Simulation summary

amorphous In-Zn mixed oxide with a molar In-to-Zn ratio of 5:1, In atom (bonded to 5 O; 3.63 Å from the defect) at interstitial H (charge -1; as H on metal; nearest metals In at 1.8 Å, In at 2.3 Å, In at 2.5 Å, In at 3.1 Å and In at 3.1 Å)
functional: r²SCAN
remark: such values missed their lab check, which had only other elements; a learned potential made the glass; usually not the lowest form at this charge; includes a lasting rearrangement of the glass
¹¹⁵In NMR quadrupolar coupling parameter C_Q: -181 MHz
η (EFG): 0.74

amorphous In-Ga oxide (In:Ga = 3:1), In atom (neighbours O at 2.09, 2.16, 2.18, 2.21 and 2.29 Å; H at 1.92 Å; nearest metal In at 3.15 Å; 1.92 Å from the defect) at an O vacancy holding two H (charge +2; as one H on metal and a hydroxyl; the missing O was bonded to 3 In and 1 Ga; nearest metals In at 2.1 Å, Ga at 2.2 Å, In at 2.2 Å, In at 2.5 Å and In at 3.4 Å)
functional: LAK on r²SCAN geometries
remark: such values missed their lab check, which had only other elements; a learned potential made the glass
¹¹⁵In NMR quadrupolar coupling parameter C_Q: 131 MHz
η (EFG): 0.54

amorphous In-Ga mixed oxide with a molar In-to-Ga ratio of 2:1, In atom (bonded to 5 O; 3.53 Å from the defect) at an O vacancy (charge +2; the missing O was bonded to 1 In and 2 Ga; nearest metals Ga at 2.1 Å, Ga at 2.2 Å, In at 2.3 Å, Ga at 3.2 Å and In at 3.5 Å)
functional: HSE06 on r²SCAN geometries
remark: such values missed their lab check, which had only other elements; a learned potential made the glass
¹¹⁵In NMR quadrupolar coupling parameter C_Q: 314 MHz

amorphous indium gallium zinc oxide with an atomic ratio of In:Ga:Zn = 4:1:1, In atom (bonded to 5 O; to 6 O without the defect; 2.41 Å from the defect) at an O vacancy (charge 0; the missing O was bonded to 2 In, 1 Ga and 1 Zn; nearest metals Zn at 1.7 Å, Ga at 2.0 Å, In at 2.4 Å, In at 2.6 Å and Ga at 3.2 Å)
functional: r²SCAN
remark: such values missed their lab check, which had only other elements; a learned potential made the glass
¹¹⁵In NMR quadrupolar coupling parameter C_Q: -159 MHz
η (EFG): 0.68

amorphous In-Zn mixed oxide with a molar In-to-Zn ratio of 2:1, In atom (bonded to 5 O; to 6 O without the defect; 2.93 Å from the defect) at an O vacancy (charge 0; the missing O was bonded to 3 In and 1 Zn; nearest metals In at 1.6 Å, Zn at 1.8 Å, In at 2.0 Å, In at 2.9 Å and In at 3.7 Å)
functional: r²SCAN
remark: such values missed their lab check, which had only other elements; a learned potential made the glass; includes a lasting rearrangement of the glass
¹¹⁵In NMR quadrupolar coupling parameter C_Q: 305 MHz
η (EFG): 0.43